Calculated properties

Ag substituting for Ni at the (110) twin boundary in MnP-type NiSi, 1.47 solute atoms per nm²
functional: r2SCAN + Landauer transport
remark: this method missed its lab check on pure metals' clean boundaries; may not be converged
solute-induced increase in specific grain boundary resistance: 0.030 fΩ m²
ASR (area-specific resistance): 1.20 fΩ m²
average probability of electron reflection: 42.1 %
area-normalized Landauer conductance: 0.3503 ×10¹⁵ S/m²

Ni-on-Al point defect in the 52.2° asymmetric (3 -4 0)//(2 -11 10) Σ75 grain boundary of NiAl (CsCl structure), 6.5 antisites per square nanometer, most stable of the structures examined
functional: PBEsol + Landauer transport
remark: the same calculation in r2SCAN missed its lab check on pure metals' clean boundaries; includes any change in the boundary's own structure; a lower structure may exist; may depend on the cell's size; may not be converged
solute-induced increase in specific grain boundary resistance: 0.155 fΩ m²

Ti on the Al site at the Σ5 (210)[001] symmetric tilt grain boundary of L1_2 Al3Sc, with 2.68 solute atoms per square nanometre
functional: PBEsol + Landauer transport
remark: the same calculation in r2SCAN missed its lab check on pure metals' clean boundaries; what a magnetic solute adds depends strongly on the functional; the functionals differ on the solute's moment; may not be converged
solute-induced increase in specific grain boundary resistance: 0.89 fΩ m²
ASR (area-specific resistance): 2.37 fΩ m²
average probability of electron reflection: 57.9 %
area-normalized Landauer conductance: 0.2440 ×10¹⁵ S/m²

Co at the Σ11 (113)[1-10] symmetric tilt grain boundary in fcc Ir, replacing Ir, 1.17 solute atoms per nm²
functional: PBEsol + Landauer transport
remark: the same calculation in r2SCAN missed its lab check on pure metals' clean boundaries; what a magnetic solute adds depends strongly on the functional; may not be converged
solute-induced increase in specific grain boundary resistance: 0.027 fΩ m²
ASR (area-specific resistance): 0.306 fΩ m²
average probability of electron reflection: 38.6 %
area-normalized Landauer conductance: 1.261 ×10¹⁵ S/m²

interstitial carbon at an asymmetric grain boundary in bcc molybdenum (Σ23, 40.5°, (5 -14 3)∥(-5 -13 6)), ML-potential energy ranking 52 of 82 (1 = lowest energy), solute loading 0.66 atoms per nm²
functional: PBEsol + Landauer transport
remark: the same calculation in r2SCAN missed its lab check on pure metals' clean boundaries
solute-induced increase in specific grain boundary resistance: 0.045 fΩ m²
ASR (area-specific resistance): 0.936 fΩ m²
mean electron reflection probability for incidence from the (5 -14 3) grain: 54.3 %
mean electron reflection probability for incidence from the (-5 -13 6) grain: 53.8 %
area-normalized Landauer conductance: 0.5772 ×10¹⁵ S/m²

Ni-decorated Σ3(112)/[1-10] STGB in fcc-Cu, replacing Cu, 1.6 solute atoms per nm²
functional: PBEsol + Landauer transport
remark: the same calculation in r2SCAN missed its lab check on pure metals' clean boundaries; the solute hardly binds there; the solute's site lies off the boundary plane; may not be converged
solute-induced increase in specific grain boundary resistance: 0.017 fΩ m²
ASR (area-specific resistance): 0.121 fΩ m²
average probability of electron reflection: 12.0 %
area-normalized Landauer conductance: 0.9927 ×10¹⁵ S/m²

asymmetric 52.2° Σ75 (3 -4 0)/(2 -11 10) grain boundary of CsCl-type RuAl with interstitial carbon, ML-potential energy ranking 113 of 125 (1 = lowest energy), solute loading 0.75 atoms per nm²
functional: PBEsol + Landauer transport
remark: the same calculation in r2SCAN missed its lab check on pure metals' clean boundaries
solute-induced increase in specific grain boundary resistance: 0.214 fΩ m²
ASR (area-specific resistance): 1.49 fΩ m²
mean electron reflection probability for incidence from the (3 -4 0) grain: 67.0 %
mean electron reflection probability for incidence from the (2 -11 10) grain: 67.1 %
area-normalized Landauer conductance: 0.4493 ×10¹⁵ S/m²

interstitial B at the (112)[1-10] symmetric tilt grain boundary in C11b MoSi2, 1.22 solute atoms per nm²
functional: PBEsol + Landauer transport
remark: the same calculation in r2SCAN missed its lab check on pure metals' clean boundaries; may not be converged; sensitive to the cell, as the crystal has few channels
solute-induced increase in specific grain boundary resistance: -1 fΩ m²
ASR (area-specific resistance): 12.7 fΩ m²
average probability of electron reflection: 64.7 %
area-normalized Landauer conductance: 0.05090 ×10¹⁵ S/m²

substitutional Mo on Ti sites at the (011) twin boundary in C54 TiSi2, 3.53 solute atoms per square nanometre, a-axis shortest, c-axis longest
functional: LAK + Landauer transport
remark: the same calculation in r2SCAN missed its lab check on pure metals' clean boundaries; the solute hardly binds there; the solute's site lies off the boundary plane; may not be converged
solute-induced increase in specific grain boundary resistance: 0.643 fΩ m²
ASR (area-specific resistance): 1.46 fΩ m²
average probability of electron reflection: 47.3 %
area-normalized Landauer conductance: 0.3244 ×10¹⁵ S/m²

P-doped Σ3 (111)[1-10] coherent twin grain boundary of fcc Rh, replacing Rh, 5.33 solute atoms per nm²
functional: r2SCAN + Landauer transport
remark: this method missed its lab check on pure metals' clean boundaries; may not be converged
solute-induced increase in specific grain boundary resistance: 0.256 fΩ m²
ASR (area-specific resistance): 0.329 fΩ m²
average probability of electron reflection: 42.2 %
area-normalized Landauer conductance: 1.282 ×10¹⁵ S/m²

interstitial O at the (10 -9 -1 7)/(5 -11 6 7) asymmetric grain boundary (22°) of hcp Ru, ML-potential energy ranking 114 of 136 (1 = lowest energy), solute loading 0.84 atoms per nm²
functional: PBEsol + Landauer transport
remark: the same calculation in r2SCAN missed its lab check on pure metals' clean boundaries
solute-induced increase in specific grain boundary resistance: 0.070 fΩ m²
ASR (area-specific resistance): 0.738 fΩ m²
mean electron reflection probability for incidence from the (10 -9 -1 7) grain: 53.3 %
mean electron reflection probability for incidence from the (5 -11 6 7) grain: 54.4 %
area-normalized Landauer conductance: 0.7296 ×10¹⁵ S/m²